{"formula": "AsH₃ on amorphous InGaZnO₄ with 6.9 OH/nm²", "case": "coverage 0.86 per nm², intact", "xc": "RPBE-D3//r²SCAN+rVV10", "remark": "not checked against measurements; one small patch, and a learned potential made the glass; the surface is metastable, as it has a lower form", "adsorption energy, defined as E(adsorbate/surface) − E(surface) − E(free adsorbate) [eV]": -0.40}